Simulation summary

1. a-GaZnO (Ga:Zn = 1:1), Ga atom (bonded to 5 O at 1.81 to 2.07 Å), pristine, quenched model 4: r2SCAN with semicore states (remark: such values missed their lab check; a learned potential made the glass) C_Q(⁷¹Ga) -18.8 MHz
2. a single Mo adatom on Ru(0001) with a quarter monolayer of I: transition-state theory on PBEsol with r2SCAN+rVV10's prefactor (remark: not checked against measurements; the added element's arrangement is assumed) k_hop per path along the easiest direction (T = 25 °C) 2200 s⁻¹, k_hop per path along the easiest direction (T = 100 °C) 160000 s⁻¹, k_hop per path along the easiest direction (T = 250 °C) 2e+07 s⁻¹, k_hop per path along the easiest direction (T = 400 °C) 2.9e+08 s⁻¹
3. vacancy-compensated Nd-doped Pca2₁ HfO2, Nd on 6.25% of cation sites and vacancies on 1.56% of O sites, film orientation (111), 0% biaxial strain, single quasi-random Hf30Nd2O63 supercell, lowest unconstrained path located for switching 32 formula units: HSE06 on r2SCAN+rVV10 geometries (remark: 4f levels left out) calculated bandgap energy (at the transition state) 5.12 eV
4. tetragonal SrTiO3 (I4/mcm), Pd on Ti's site, charge -1, spin 1/2, about C1 symmetry, nucleus: Ti with 6 O at 1.80 to 2.06 Å, 3.91 Å from the atom with the most spin: HSE06 (remark: hardly checked against measurements for such a metal; some of the distortion may be the host's own) principal value of A(⁴⁷Ti) with the smallest magnitude -8.08 MHz, principal value of A(⁴⁷Ti) with the second-largest magnitude -8.44 MHz, principal value of A(⁴⁷Ti) with the largest magnitude -12.8 MHz, core-polarization contribution to the ⁴⁷Ti isotropic hyperfine coupling 1.89 MHz
5. fcc Cu Σ5(310)[001] symmetric tilt grain boundary with substitutional Mo, 0.20 nm² of boundary per Mo atom, tensile test along the boundary normal at T = 0 K, in-plane lattice constants held fixed, 40-site bicrystal, shortest in-plane dimension 3.6 Å, boundary separation 12 Å: r²SCAN (remark: not checked against measurements; usually a few % past an instability) ideal tensile strength (maximum normal stress) 21.3 GPa
6. surface reaction SiH3CH3* → SiH2CH3* + H* on silicon-terminated TaSi2(10-12) precovered with 7.9 CH3/nm², A = 1.53 nm²: RPBE//rev-vdW-DF2 (remark: not checked against measurements; the surface itself rearranges; the layer rearranges into a lower form than its reference; an adsorbed state may be short-lived; the layer rearranges into a higher form than its reference, and a lower one may exist; the layer has a lower arrangement that the search missed) reaction energy with each species adsorbed separately -0.27 eV
7. reaction Co(CO)2(NO)(PH3)(g) → Co(CO)(NO)(PH3)(g) + CO(g): CCSD(T)//ωB97X-D3(BJ) (remark: not checked against measurements; some of this molecule's thresholds have a large triples correction) BDE at 0 K 1.77 eV
8. a shorted capacitor of polar (Pca21) HfO2 (001) between Ru(0001) electrodes, 8 cation planes thick, hcp Ru strained to fit the film, abrupt single-domain model, polarization counted from cubic fluorite, polarized from bottom to top, with one O moved from the film's outermost layer into the electrode at the top interface, one per 79 Å², neutral cell: PBEsol on r2SCAN+rVV10 geometries (remark: the same calculation in r2SCAN+rVV10 missed its lab check; the electrode is strained by up to 6.4%) energy with that O displaced into the electrode, relative to leaving it in place 4.17 eV
9. In dangling bond (back-bonded to two P and one O) near the HfO2/In-terminated InP(001) interface, 0.9 Å into the InP from interface 2, the lower cation-terminated (001) face of InP against HfO2, total charge +1, reaction: In-H → bare In + H in a nearby bond: r2SCAN + harmonic transition-state theory (remark: one path at one site in one model; more than one step, with one saddle converged; the products have a lower arrangement; only H's modes are counted; no tunnelling; not checked against measurements) k_r,H/k_r,D at 125 °C 1.9, k_r,H/k_r,D at 400 °C 1.6
10. surface reaction AlCl3* → AlCl2* + Cl* on the (110) face of NiAl with mixed Al–Ni termination and 2.4 preadsorbed OCH(CH3)CH2N(CH3)2 per nm², 1.64 nm² cell, dmap: 1-dimethylamino-2-propoxide: RPBE//rev-vdW-DF2 (remark: the layer has a lower arrangement that the search missed; the saddle has no imaginary mode on a rigid slab; the layer rearranges into a higher form than its reference, and a lower one may exist; the clean surface's cell may differ in width) change in transition-state energy from the clean surface, with both energies relative to the gas -0.77 eV
11. c-silicon, substitutional Se dopant complexed with a substitutional Au dopant (Se_Si–Au_Si), charge +2, spin 1/2, about Cs symmetry, nucleus: Se with 3 Si at 2.43 Å and 1 Au at 2.71 Å, part of the defect, 4.18 Å from the atom with the most spin: PBEsol on HSE06 geometries (remark: the isotropic part lacks core polarization; in a test radical the isotropic part was over 25% off the all-electron value) selenium-77 isotropic hfcc -3.57 MHz, ⁷⁷Se dipolar hyperfine constant T (A∥ = A_iso + 2T) 3.39 MHz
12. aqueous-phase F⁻ attack that cleaves the Si–N bond of the SiN_x model cluster Si(OH)3-NH2, 6 additional explicit water molecules, 1 M etchant, associative mechanism: r2SCAN-D4/SMD//B3LYP-D4 (remark: this method missed its lab check; the change with temperature is unreliable; ωB97M-V's Si-N barriers are far below those from measured etch rates) log₁₀(k_TST/s⁻¹) per bond (80 °C, [etchant] = 1 M) 7.2